Calculated properties

[one-shot HSE06 on r2SCAN+rVV10 orbitals and geometries] isolated slab with 6 metal-atom layers built from bulk P42/nmc Hf0.5Zr0.5O2 in the (101) orientation, indices relative to a 3.6 × 3.6 × 5.2 Å cell, Hf and Zr ordered in alternate planes, without passivation, 2 Ga_Hf and 1 O vacancy per 45 Å² cell, dopants in the slab's central layers (remark: not checked against measurements; the doped film is only metastable): E_sol(Ga) per Ga, β-Ga2O3 absorbed, monoclinic HfO2 expelled = 0.824 eV per Ga
[LAK on r2SCAN geometries] amorphous phase of In-Ga-Zn-O with 1:1:2 cation stoichiometry, In atom (bonded to 6 O; 2.70 Å from the defect) at interstitial H (charge +1; as a hydroxyl; nearest metals Zn at 2.5 Å, Zn at 2.5 Å, In at 2.7 Å, In at 2.7 Å and In at 2.7 Å) (remark: such values missed their lab check, which had only other elements; a learned potential made the glass; includes a lasting rearrangement of the glass; the sign means little, as η is near 1): ¹¹⁵In nuclear quadrupole coupling constant (C_Q) = -144 MHz
[DD-r2SCAN] AlN, Be at the Al position (BeAl), spin-polarized, total moment 1 μB at charge state 0 and 0 μB at charge state -1 (remark: from an extrapolated curve; such values missed their lab check): relaxation energy in charge state 0, from the equilibrium geometry of charge state -1 = 1.30 eV, HR factor, q = 0, starting at the q = -1 geometry = 24
[r2SCAN+rVV10 on r2SCAN geometries] Cl-exchanged β-Si3N4(0001) (6.0 NH2 and 6.0 NH per nm², 4.0 NH2→Cl exchanges per nm²), one impact of a neutral 25 eV Ar atom, impinging normally, impact parameters 1.45 Å (Cl, 0.3 Å above the top) and 1.65 Å (H, 0.8 Å below the top), slab 0 K, at the peak-force instant for the projectile (remark: not checked against measurements; one trajectory, not a mean): potential energy referenced to the undisturbed surface and a distant projectile = 9.08 eV
[r2SCAN + T-matrix and Boltzmann transport] GaSb, Mn at the Ga position (MnGa), q = -1, S = 5/2, without phonon–carrier scattering, n_def = 1×10²⁰ cm⁻³ (remark: this method missed its lab check on dopants that give free carriers; leaves out scattering by the defect's spin or reorientation): mean inverse phonon lifetime at 0.5 THz from the defect mass difference alone = 0.00085 ns⁻¹, mean inverse phonon lifetime at 1 THz from the defect mass difference alone = 0.019 ns⁻¹, mean inverse phonon lifetime at 1.5 THz from the defect mass difference alone = 0.30 ns⁻¹, mean inverse phonon lifetime at 2 THz from the defect mass difference alone = 1.1 ns⁻¹, mean inverse phonon lifetime at 3 THz from the defect mass difference alone = 0.13 ns⁻¹
[rev-vdW-DF2 with spin-orbit coupling] stack of two MoSSe monolayers with opposing dipoles (S-Mo-Se/Se-Mo-S) in the AbA BcB arrangement, strain: +4% biaxial, stacking order: bottom → top, anions: uppercase (remark: not checked against measurements): energy splitting of the two highest occupied bands at K = 65 meV, ⟨φ⟩_top − ⟨φ⟩_bottom (layer averages of the electrostatic potential at the atoms) = -53.7 mV
[transition-state theory on HSE06-D3(BJ)//r2SCAN+rVV10] fluorinated wurtzite ZnO (10-10) surface with an F coverage of 11.9 nm⁻², ligand transfer F* + MoO2Cl2 → Cl* + MoO2FCl, which hands Cl to a top Zn atom (originally bonded to 4 F and 1 O), surface unit cell of 1.34 nm² (remark: r2SCAN+rVV10 missed its lab check on barriers; a lower path may exist; other bonds change too; the surface is metastable, as it has a lower form): log10 of the reaction rate per free site (s⁻¹) from the gas at 1 Torr and 250 °C = 4.2, log10 of the reaction rate per free site (s⁻¹) from the gas at 1 Torr and 350 °C = 3.6, base-10 logarithm of the forward rate constant in s⁻¹ at 150 °C, with the adsorbed state as the initial state = 8.0, base-10 logarithm of the forward rate constant in s⁻¹ at 250 °C, with the adsorbed state as the initial state = 9.0, base-10 logarithm of the forward rate constant in s⁻¹ at 350 °C, with the adsorbed state as the initial state = 9.7
[r2SCAN+rVV10] geminal-silanol-terminated α-quartz SiO2(0001) (9.7 OH nm⁻²), etch step (*O)2SiCl2 + HCl(g) → (*O)SiCl3 + *OH (HCl breaking the Si-O back bond), 1.44 nm² supercell: change in zero-point energy from the adsorbed reactant to the transition state = 0.07 eV, zero-point energy correction to the TS energy with respect to the isolated reactants = 0.12 eV, zero-point contribution to the adsorption energy of the reactant = 0.05 eV, zero-point energy difference, product minus isolated reactants = 0.12 eV